Compound  Symmetry  Case  Method  Remark  Result  lab value
Ba-Cu-Sn-Bi compound Ba2Cu4Sn3Bi  #115  +1% biaxial strain in the (100) plane  r²SCAN  doubtful  density of states N(E) averaged over approximately E_F ± 0.2 eV 0.513 states/eV per atom  -
Y-Ag-Cd compound Y3AgCd2  #164  -  r²SCAN  -  density of states N(E) averaged over approximately E_F ± 0.2 eV 0.776 states/eV per atom  -
Pd6SbTe2  I4mm  -  r2SCAN+rVV10  -  density of states N(E) averaged over approximately E_F ± 0.2 eV 0.496 states/eV per atom  -
Heusler MnCo2Si  Fm-3m  -  HSE06  -  density of states N(E) averaged over approximately E_F ± 0.2 eV 0.205 states/eV per atom; spin polarization P close to the Fermi level 68.59 %; maximum site-projected spin moment 3.435 Bohr magnetons  ordered moment = 3.57 μB (Heusler, for Mn)
titanium vanadium silicide Ti2VSi3  #38  +0.5% biaxial strain in the (010) plane  AM05  -  density of states N(E) averaged over approximately E_F ± 0.2 eV 0.645 states/eV per atom; energy relative to the unstrained structure 0.475 meV atom⁻¹; average in-plane stress (tensile positive) 1.148 GPa  -
titanium cobalt platinum silicide Ti2CoPt2Si4  #164  -  MVS  -  density of states N(E) averaged over approximately E_F ± 0.2 eV 0.579 states/eV per atom  -
Nb-W-Mo compound NbW2Mo4  #107  -  PBEsol  -  density of states N(E) averaged over approximately E_F ± 0.2 eV 0.469 states/eV per atom  -
iron nickel telluride FeNi2Te4  #12  +1% biaxial strain in the (100) plane  r²SCAN  -  density of states N(E) averaged over approximately E_F ± 0.2 eV 0.635 states/eV per atom; spin polarization P close to the Fermi level -17.77 %; maximum site-projected spin moment 2.033 Bohr magnetons  -